First-principles data

- perovskite-type BaTiO₃ containing 1 K on Ba sites and 1 Nb on Ti sites per 8 formula units, stress-free monoclinic Cm structure, one SQS configuration: r2SCAN+rVV10 (remark: not checked against measurements) effective coordination number of K 11.9, largest potassium shift from the ideal position 0.10 Å, ⟨Ti–X⟩ bond length 1.948 Å, minimum Ti bond distance d_min 1.839 Å, effective coordination number of Ti 5.1, largest titanium shift from the ideal position 0.23 Å
- polar Pca2₁ phase of Hf₀.₅Zr₀.₅O₂ with 6.25 cat.% K and compensating vacancies on 4.69% of O sites, zero pressure, one Hf₁₅Zr₁₅K₂O₆₁ SQS: r2SCAN+rVV10 (remark: a more distorted form of the stress-free polar phase is lower) effective coordination number of K 6.3, mean interatomic distance from K to its bonded neighbors 2.600 Å, effective coordination number of Hf 6.6, mean interatomic distance from Hf to its bonded neighbors 2.124 Å, effective coordination number of Zr 6.3, mean interatomic distance from Zr to its bonded neighbors 2.131 Å